Computed values

With HSE06 hybrid DFT, we obtain for a tungsten-on-hafnium substitution (WHf) in ferroelectric orthorhombic hafnium oxide (charge 0, spin 1, about C1 symmetry, nucleus: O with 1 W at 2.10 Å and 3 Hf at 2.15 to 2.25 Å, 2.1 Å from the atom with the most spin) (remark: the electron may be partly the host's own) a ¹⁷O A_iso of 1.10 MHz, a uniaxial hyperfine constant b of the oxygen-17 nucleus (A∥ = a + 2b) of 2.03 MHz, a ¹⁷O quadrupolar coupling constant C_Q of 1.65 MHz, an asymmetry parameter η of 0.85, a local spin population from Voronoi analysis of 0.062 electrons and a p-orbital spin population in the atom's PAW sphere of 0.014 electrons. With PBEsol on HSE06 geometries, we obtain for the yttrium–gallium complex (YAl–GaAl) in corundum (alumina) (charge -1, spin 1/2, about C1 symmetry, nucleus: O with 2 Al at 1.74 to 1.83 Å, 1 Ga at 2.04 Å and 1 Y at 2.20 Å, 2.04 Å from the atom with the most spin) (remark: this charge is never the stable one) a ¹⁷O A_iso of -155 MHz, a uniaxial hyperfine constant b of the oxygen-17 nucleus (A∥ = a + 2b) of -18.2 MHz, a ¹⁷O quadrupolar coupling constant C_Q of 2.46 MHz and a local spin population from Voronoi analysis of 0.126 electrons. With HSE06 hybrid DFT, we obtain for Au on Zr's site in monoclinic ZrO2 [P21/c] (charge 0, spin 1/2, about C1 symmetry, nucleus: O with 2 Zr at 2.08 to 2.12 Å and 1 O at 2.38 Å, with the most spin) (remark: this charge is never the stable one) a ¹⁷O A_iso of -44.6 MHz, a uniaxial hyperfine constant b of the oxygen-17 nucleus (A∥ = a + 2b) of -120 MHz, a ¹⁷O quadrupolar coupling constant C_Q of -13.4 MHz, an asymmetry parameter η of 0.26, a local spin population from Voronoi analysis of 0.794 electrons and a PAW-sphere s spin population of the atom of 0.011 electrons.